Task: estimate the DD-r2SCANH with spin-orbit coupling result for CsTaMoO$_{6}$ in #9.
Answer: computed E$_{gap}$ 4.88 eV

Q: What does HSE06 give for MgB$_{2}$C$_{2}$ in #140?
A: The computed E$_{gap}$ is 1.51 eV.

Task: estimate the r2SCAN result for LiCdF3 in R3c.
Answer: average volume per atom 11.5 Å³/atom

Task: estimate the r2SCAN result for Tb2RhSi3 in P6/mmm (remark: 4f moments left out).
Answer: magnetic moment per atom 0.00 Bohr magnetons per atom

Task: estimate the r2SCAN result for Ca3Au3PbAs2 in P-62m.
Answer: magnetic moment per atom 0.00 Bohr magnetons per atom

Q: What does PBEsol give for PbBi$_{2}$S$_{4}$ in #166?
A: The ΔE$_{f}$ is -0.42 eV atom⁻¹.

Q: What does r2SCAN with spin-orbit coupling give for AcBiTe in #129?
A: The E$_{g}$ (r2SCAN+SOC) is 0.00 eV.

Task: estimate the r2SCAN+rVV10 result for PrAgBr$_{4}$ in #143.
Answer: average volume per atom 26.8 Å³/atom

Task: estimate the r2SCAN result for RbHSe in Pmc21.
Answer: high-frequency dielectric constant ε$_{∞}$ (r2SCAN) 3.58

Q: What does r2SCAN+rVV10 give for GaGeS in #166?
A: The VB1–VB2 splitting at the VBM is 0.00 eV, the minimum interband spacing to the next-higher band over near-edge electron states is 0.98 eV, the minimum splitting between the top two valence bands near the VBM is 0.00 eV, the splitting between the spin-up and spin-down conduction band minima is 0.00 eV, the splitting between the spin-up and spin-down valence band maxima is 0.00 eV and the average in-plane electron effective mass is 0.18 m0.

Task: estimate the r2SCAN result for monoclinic AlNbO$_{4}$.
Answer: computed E$_{gap}$ 4.02 eV

Task: estimate the r2SCAN result for Li$_{2}$NiP$_{2}$ in #71.
Answer: ΔE$_{f}$ -0.58 eV atom⁻¹

Task: estimate the PBE result for CaIn$_{5}$Sn$_{2}$ in #139.
Answer: volumetric mass density 6.43 g/cm3, energy relative to competing phases 32 meV per atom, atomisation energy per atom 2.63 eV atom⁻¹ and density of states at the Fermi level 0.57 per eV per atom

Q: What does HSE06 give for Cs$_{2}$GeSbAs in #2?
A: The computed smallest direct gap is 1.46 eV.

Q: What does r2SCAN+rVV10 give for KVO$_{3}$·H$_{2}$O in #1?
A: The average volume per atom is 12.1 Å³/atom.

Q: What does DD-RSH-CAM with spin-orbit coupling give for Cs$_{2}$NaAlAs$_{2}$ in #72?
A: The computed E$_{gap}$ is 2.47 eV.